First-principles data

| compound | case | theory | remark | mean F-Ga ICOHP (added F bonded to 1 Ga) [eV] | mean F-Ga bond order ICOBI (added F bonded to 1 Ga) |
|---|---|---|---|---|---|
| GaN(10-10), with one OH on each top Ga and one H on each top N, after adsorbing 6.1 HF per nm² | 0.99 nm² cell | r2SCAN+rVV10 | a rebuilt layer, which a real surface needn't reach; from a provisional projection | -6.00 | 0.53 |